Within PBEsol, Th2S3-type titanium(III) oxide (100) (7.8 Å thick) is found to have a surface energy of 1.07 J/m2.